Computed values

We ran DFT (r2SCAN) on Heusler InNi2Mg (space group Fm-3m) and found that its D_calc is 7.44 g cm⁻³, its cohesive energy is 3.54 eV atom⁻¹ and its density of states at the Fermi energy is 0.569 per eV per atom.